Calculated properties

Crystal & Space group & Case & Method & Remark & Result \\
\hline
Cd$_4$HgS$_4$Te & Imm2, no. 44 & under biaxial strain of +2% in the (001) plane, other dimensions fixed & PBEsol & without LO-TO splitting & highest zone-center phonon 255 cm⁻¹ \\
HgGaAlTe$_2$SSe & P1, no. 1 & - & PBEsol & doubtful & mean electronic relative permittivity 9.371; long-wavelength refractive index (mean over directions) 3.061 \\